Simulation summary

When CsRb<sub>2</sub>MgBr<sub>5</sub> (Immm, No. 71) is calculated with r2SCAN (remark: doubtful), the reciprocal of the direction-averaged inverse hole effective mass is 2.233 m0. We ran rVV10 on a 2D form of NaTaBr<sub>6</sub> (C2/m, No. 12) (layer count 2) (remark: doubtful) and found that its reciprocal of the direction-averaged inverse hole effective mass is 1.800 m0. We ran r2SCAN on SrSc<sub>2</sub>SnO<sub>6</sub> (R3, No. 146) and found that its reciprocal of the direction-averaged inverse hole effective mass is 2.108 m0. When Sc<sub>4</sub>SiGe<sub>3</sub>O<sub>14</sub> (P1, No. 1) is calculated with r2SCAN, the reciprocal of the direction-averaged inverse hole effective mass is 1.692 m0 and the mixing energy relative to Sc<sub>2</sub>Si<sub>2</sub>O<sub>7</sub> and Sc<sub>2</sub>Ge<sub>2</sub>O<sub>7</sub> in the P21/c structure is 3.825 meV/atom. When AgCd<sub>2</sub>GaSe<sub>4</sub> (Fmm2, No. 42) is calculated with PBEsol, the reciprocal of the direction-averaged inverse hole effective mass is 0.121 m0. When ZnCd<sub>5</sub>S<sub>2</sub>SeTe<sub>3</sub> (Cm, No. 8) is calculated with r2SCAN, the reciprocal of the direction-averaged inverse hole effective mass is 0.242 m0 and the mixing energy relative to Cd<sub>6</sub>S<sub>2</sub>SeTe<sub>3</sub> and Zn<sub>6</sub>S<sub>2</sub>SeTe<sub>3</sub> in the Cm structure is 8.307 meV/atom. We ran r2SCAN+D3(BJ) on a 2D form of Hf<sub>2</sub>ZrS<sub>3</sub>Se<sub>3</sub> (P31m, No. 157) (layer count 2) and found that its reciprocal of the direction-averaged inverse hole effective mass is 0.232 m0. When Pb3Hg3SeTe5 (Cm) is calculated with PBEsol, the reciprocal of the direction-averaged inverse hole effective mass is 0.452 m0. When LaY<sub>3</sub>O<sub>6</sub> (Cm, No. 8) is calculated with MS-PBEl, the reciprocal of the direction-averaged inverse hole effective mass is 1.113 m0. When a 2D form of GaAlSeS (P3m1, No. 156) (layer count 2) is calculated with LDA, the reciprocal of the direction-averaged inverse hole effective mass is 0.406 m0. We ran r2SCAN on FrK2H3 (P-3m1) and found that its reciprocal of the direction-averaged inverse hole effective mass is 0.836 m0. We ran TASK on a 2D form of bismuth sulfide bromide (P2<sub>1</sub>/m, No. 11) (layer count 5) and found that its reciprocal of the direction-averaged inverse hole effective mass is 1.547 m0.